[r2SCAN-D4/SMD//B3LYP-D4 with no outer waters] aqueous conversion of [Hf(C9H6NO)(OH)5]²⁻ (pentagonal bipyramidal, singlet, ligand bound by 1 phenolic O and 1 ring N) to [Hf(C9H6NO)(OH)5]²⁻ (octahedral, singlet, ligand bound by 1 phenolic O), ligand, in any protonation state: 8-hydroxyquinolinate (remark: not checked against measurements): ΔG° at 25 °C = -0.1 kJ/mol
[RPBE//rev-vdW-DF2] Si2H6 adsorbed on Si-terminated C54-TiSi2(111) precovered with 3.9 (Cp) per nm², 1.82 nm² cell (remark: the layer has a lower arrangement that the search missed; a rough estimate, and no saddle): barrier to passage of the molecule through the surface layer, measured from the gas phase = 1.96 eV
[r2SCAN] amorphous In-Ga oxide (In:Ga = 1:5), O atom (bonded to 1 In and 2 Ga; 2.59 Å from the defect) at an O vacancy holding two H (charge 0; as two H on metals; the missing O was bonded to 1 In and 2 Ga; nearest metals Ga at 1.6 Å, Ga at 2.1 Å, In at 2.4 Å, Ga at 3.2 Å and Ga at 3.6 Å) (remark: such values missed their lab check; a learned potential made the glass): C_Q(¹⁷O) = 4.35 MHz, EFG asymmetry parameter η = 0.42
[RPBE on r2SCAN geometries] Hf atom inserted into amorphous Zr₄₁Si₁₁N₄₈, relaxed from the largest voids, site-averaged (remark: the same calculation in r2SCAN missed its lab check; a learned potential made the glass; an estimate, as the glass settled further at some sites; single hops understate the barrier to diffusion): E_sol(TS) of the lowest-barrier hop, ref. bulk Hf = 0.93 eV